HSE06 (partly with r2SCAN force constants) + T-matrix and Boltzmann transport run on 4H-SiC in P6_3mc, #186, K at the Si position, 1×10²⁰ defects per cm³ on Si k sites of the 4H polytype, +1 charge state, 2 unpaired electrons each, excluding scattering by free carriers (remark: the same calculation in r2SCAN missed its lab check on dopants that give free carriers; the defect's scattering is probably a little low; leaves out scattering by the defect's spin or reorientation; from a small supercell, whose images affect the defect strongly) finished: in-plane (⊥ c) lattice thermal conductivity at room temperature = 176 W/(m·K), c-axis lattice thermal conductivity κL at room temperature = 154 W/(m·K)